{"compound": "SrPdAg", "space_group": "Cmcm", "method": "r²SCAN", "position of the reflectivity dip [nm]": 420, "reflectance at the local minimum of the reflection spectrum [%]": 36}